| compound | space group | case | theory | remark | result |
|---|---|---|---|---|---|
| TaMoN2 | P-3m1 | - | r²SCAN | - | density of states within about 0.2 eV of the Fermi level 0.381 states/eV per atom |
| NdPdBi | F-43m | - | PBE | not the ground state | density of states within about 0.2 eV of the Fermi level 2.119 states/eV per atom; mean Fermi velocity 0.856 10⁵ m/s; spin polarisation near the Fermi level 88.33 %; largest spin moment on one atom 3.059 μB |
| WV2CN2 | Amm2 | - | WC | - | density of states within about 0.2 eV of the Fermi level 0.145 states/eV per atom |
| NbTi2ZrN4 | P2/m | - | rev-vdW-DF2 | - | density of states within about 0.2 eV of the Fermi level 0.427 states/eV per atom |
| Sn2SeTe3 | Pm | constrained to the Pt2SeTe3 lattice | r2SCAN+rVV10 | - | density of states within about 0.2 eV of the Fermi level 0.414 states/eV per atom |
| Zr4GeAlC2 | P-6m2 | - | LDA | - | density of states within about 0.2 eV of the Fermi level 0.374 states/eV per atom |
| SnNiCuAg | Pmm2 | +3% strain along the [001] axis, no transverse cell relaxation | PBE | - | density of states within about 0.2 eV of the Fermi level 0.439 states/eV per atom; energy relative to the unstrained cell 5.013 meV/atom; uniaxial stress, positive in tension 3.424 GPa |
| PbHgFe4 | P-6m2 | constrained to the Ru4HgPb lattice | LDA | - | density of states within about 0.2 eV of the Fermi level 1.137 states/eV per atom; spin polarisation near the Fermi level -68.92 %; largest spin moment on one atom 2.738 μB |
| MoNiP2 | P63/mmc | +2.4% strain along the [0001] axis, no transverse cell relaxation | LDA | - | density of states within about 0.2 eV of the Fermi level 0.298 states/eV per atom; energy relative to the unstrained cell 8.534 meV/atom; uniaxial stress, positive in tension 8.575 GPa |
| NiIrCoSi6 | P3m1 | - | revTPSS | - | density of states within about 0.2 eV of the Fermi level 0.240 states/eV per atom |
| TiTaCoAl3 | Amm2 | +0.75% biaxial strain in the (010) plane | vdW-DF-cx | - | density of states within about 0.2 eV of the Fermi level 0.462 states/eV per atom; energy relative to the unstrained cell 1.027 meV/atom; mean in-plane stress, positive in tension 1.424 GPa |
| PdLaCd | P-62m | - | r²SCAN | - | density of states within about 0.2 eV of the Fermi level 0.644 states/eV per atom |
| Ru3LuC | Pm-3m | - | r²SCAN | - | density of states within about 0.2 eV of the Fermi level 0.558 states/eV per atom |
| CuAgLi | Imma | - | PBEsol | - | density of states within about 0.2 eV of the Fermi level 0.299 states/eV per atom; shear modulus (Hill average) 36.23 GPa; Young's modulus (Hill average) 94.23 GPa; Poisson's ratio (Hill average) 0.300; longitudinal speed of sound in a polycrystal 4.507 km/s; transverse speed of sound in a polycrystal 2.408 km/s |
| LaCeMg2 | Fm-3m | biaxially strained by +1% in the (001) plane | PBEsol | doubtful | density of states within about 0.2 eV of the Fermi level 2.646 states/eV per atom; spin polarisation near the Fermi level 58.73 % |
| AgPt2IrMo4 | Pmm2 | biaxially strained by -0.75% in the (001) plane | PBE | - | density of states within about 0.2 eV of the Fermi level 0.699 states/eV per atom; energy relative to the unstrained cell 2.932 meV/atom; mean in-plane stress, positive in tension -4.016 GPa |
| ZrCo2Si6 | Immm | - | PBEsol | - | density of states within about 0.2 eV of the Fermi level 0.230 states/eV per atom |
| CoPt2Ni2Si4 | P3m1 | -1% uniaxial strain along [0001] | LDA | - | density of states within about 0.2 eV of the Fermi level 0.480 states/eV per atom; energy relative to the unstrained cell 0.879 meV/atom; uniaxial stress, positive in tension -2.191 GPa |
| Sn3SiC2 | P3m1 | biaxially strained by +2.4% in the (0001) plane | rVV10 | - | density of states within about 0.2 eV of the Fermi level 0.316 states/eV per atom; energy relative to the unstrained cell 13.36 meV/atom; mean in-plane stress, positive in tension 4.219 GPa |
| LiAg | P3m1 | +3% uniaxial strain along [11-20], other dimensions held | SCAN | - | density of states within about 0.2 eV of the Fermi level 0.329 states/eV per atom; mean Fermi velocity 10.04 10⁵ m/s |
| AlTi3B | Pm-3m | - | MS2 | - | density of states within about 0.2 eV of the Fermi level 0.571 states/eV per atom |
| Mo3NbC2N2 | P3m1 | - | r²SCAN | - | density of states within about 0.2 eV of the Fermi level 0.272 states/eV per atom |
| Pd2PtCoSi4 | Pm | +3% strain along the [010] axis, no transverse cell relaxation | PBEsol | - | density of states within about 0.2 eV of the Fermi level 0.263 states/eV per atom; energy relative to the unstrained cell 8.075 meV/atom; uniaxial stress, positive in tension 6.213 GPa |
| VScSiGe | Pmc21 | biaxially strained by -2.4% in the (100) plane | rVV10 | doubtful | density of states within about 0.2 eV of the Fermi level 0.363 states/eV per atom |